According to HSE06 (relaxed in HSE06), O interstitial in amorphous In-Zn-O (In:Zn = 1:3) (at a site where it rests at charge 0 as a peroxide ion, with O bonded to Zn at 1.98 Å, In at 2.18 Å, and O bonded to Zn at 1.94 Å, Zn at 2.08 Å, In at 2.27 Å) (remark: a learned potential made the glass; not checked against measurements, and a related check on crystals missed; one site in one model; includes a lasting rearrangement of the glass) has a trap depth E_c − E_t (0/-) of 0.37 eV, a trap level E_t − E_v (0/2-) of 1.43 eV and a trap level E_t − E_v (0/-) of 1.76 eV.
At the HSE06 (relaxed in HSE06) level, interstitial H in amorphous In-Ga-Zn oxide (In:Ga:Zn = 1:1:2) (162-atom sample no. 1) (remark: a learned potential made the glass; not checked against measurements; the RPA puts such levels lower in energy) shows an E_c − E(+1/-1) between the ground-state sites of the two charge states (q = -1: hydride only) of -0.79 eV and a defect level +1/-1 below E_C (positive = below the CBM), with each charge state at its minimum-energy site of -0.42 eV.
According to HISS, an interstitial O2 molecule in amorphous In-Ga-Zn oxide (In:Ga:Zn = 1:2:1) (at a site beside a void where it rests at charge 0 as a triplet O2 molecule, with O bonded to no metal, and O bonded to no metal) (remark: a learned potential made the glass; not checked against measurements, and a related check on crystals missed; one site in one model; includes a lasting rearrangement of the glass) has a trap depth E_c − E_t (0/2-) of 1.27 eV and a trap depth E_c − E_t (-/2-) of 1.36 eV.
At the HISS level, an interstitial O2 molecule in amorphous InGaZnO4 (cooled at 3 K/ps) (at a site beside a void where it rests at charge 0 as a triplet O2 molecule, with O bonded to Zn at 2.43 Å, and O bonded to no metal) (remark: a learned potential made the glass; not checked against measurements, and a related check on crystals missed; one site in one model; includes a lasting rearrangement of the glass) shows a trap depth E_c − E_t (0/2-) of 1.05 eV and a trap depth E_c − E_t (0/-) of 1.19 eV.
According to HSE06 hybrid DFT, O at an interstitial site in amorphous In-Ga-Zn oxide (In:Ga:Zn = 1:3:6 at. ratio) (mean value over the sites) (remark: a learned potential made the glass; not checked against measurements, and a related check on crystals missed; the RPA puts such levels lower in energy) has a trap depth E_c − E_t (0/2-) of 1.18 eV.
According to HSE06 (relaxed in HSE06), an interstitial O₂ molecule in amorphous In-Ga-Zn oxide (In:Ga:Zn = 1:3:2) (cavity-adjacent position occupied in the 0 charge state by spin-triplet O₂, both O atoms uncoordinated by metal) (remark: a learned potential made the glass; not checked against measurements, and a related check on crystals missed; one site in one model) has a trap depth E_c − E_t (0/2-) of 0.53 eV, a trap depth E_c − E_t (0/-) of 0.69 eV and a trap depth E_c − E_t (-/2-) of 0.38 eV.
At the HISS level, V_O defect in amorphous In-Ga oxide, In/Ga = 2/1 (S3 (180-atom structural model)) (remark: a learned potential made the glass; not checked against measurements) shows a defect level +2/0 below E_C (positive = below the CBM), with each charge state at its minimum-energy site of -0.15 eV.
According to HSE06 hybrid DFT, N on O's site in amorphous Ga-Zn oxide (Ga:Zn = 1:5) (at an O site originally bonded to Ga at 1.82 Å, Ga at 1.84 Å, Zn at 1.98 Å) (remark: a learned potential made the glass; not checked against measurements, and a related check on crystals missed; the RPA puts such levels lower in energy; one site in one model) has a trap depth E_c − E_t (+/-) of 1.81 eV.
At the HSE06 hybrid DFT level, F on O's site in amorphous In-Ga oxide (In:Ga = 1:5) (at an O site originally bonded to Ga at 1.87 Å, Ga at 1.89 Å, In at 2.13 Å) (remark: a learned potential made the glass; not checked against measurements; one site in one model) shows a trap depth E_c − E_t (+/-) of -0.47 eV.
According to HSE06 (relaxed in HSE06), N-doped amorphous In-Ga-O (one N_O, In:Ga = 1:2) (3-fold O site, pre-defect distances 1.94/1.97 Å to Ga and 2.19 Å to In) (remark: a learned potential made the glass; not checked against measurements, and a related check on crystals missed; the RPA puts such levels lower in energy; one site in one model) has a trap depth E_c − E_t (+/-) of 1.01 eV.
According to HISS, interstitial O in amorphous In-Ga-Zn oxide (In:Ga:Zn = 2:1:3) (at a site where it rests at charge 0 as a peroxide ion, with O bonded to Zn at 1.99 Å, Zn at 2.01 Å, Zn at 2.41 Å, and O bonded to Zn at 2.05 Å, Zn at 2.18 Å, In at 2.27 Å) (remark: a learned potential made the glass; not checked against measurements, and a related check on crystals missed; a single hole may be bound too weakly; one site in one model; includes a lasting rearrangement of the glass) has a trap depth E_c − E_t (0/-) of 0.55 eV, a trap depth E_c − E_t (-/2-) of 1.34 eV, a trap level E_t − E_v (0/-) of 2.45 eV and a trap level E_t − E_v (-/2-) of 1.66 eV.
According to DD-PBE0, F on O's site in amorphous In-Zn oxide (In:Zn = 1:5) (at an O site originally bonded to Zn at 1.90 Å, Zn at 1.91 Å, Zn at 1.92 Å, In at 2.30 Å) (remark: a learned potential made the glass; not checked against measurements; one site in one model; may include the glass's own relaxation; the ion has left its site, so it's more like an interstitial near a neutral vacancy) has a trap depth E_c − E_t (+/-) of -0.18 eV.
According to HSE06 hybrid DFT, N_O in amorphous In-Ga-Zn-O (In:Ga:Zn = 1:4:1) (O site with Ga–O = 1.91 Å, Zn–O = 1.92 Å and In–O = 2.44 Å before defect formation) (remark: a learned potential made the glass; not checked against measurements, and a related check on crystals missed; the RPA puts such levels lower in energy; one site in one model) has a trap depth E_c − E_t (+/-) of 1.07 eV.
According to DD-PBE0, an O vacancy in amorphous In-Ga-Zn oxide (In:Ga:Zn = 3:2:1) (mean over samples) (remark: a learned potential made the glass; not checked against measurements) has a defect level +2/0 below E_C (positive = below the CBM), with each charge state at its minimum-energy site of 0.16 eV.
According to DD-PBE0, interstitial O in amorphous Ga2O3 (at a site where it rests at charge 0 as a peroxide ion, with O bonded to Ga at 1.95 Å, Ga at 1.97 Å, and O bonded to Ga at 1.91 Å, Ga at 2.03 Å) (remark: a learned potential made the glass; not checked against measurements, and a related check on crystals missed; one site in one model) has a trap depth E_c − E_t (0/2-) of 2.11 eV and a trap level E_t − E_v (0/2-) of 2.77 eV.
According to r2SCAN+rVV10 + spin-orbit coupling, free-standing hexagonal BN monolayer with one B atom replaced by Re (remark: the conduction band edge is a weakly bound state; such values missed their lab check) has a trap depth E_c − E_t (+/0) of 3.82 eV and a trap depth E_c − E_t (0/-) of 0.66 eV.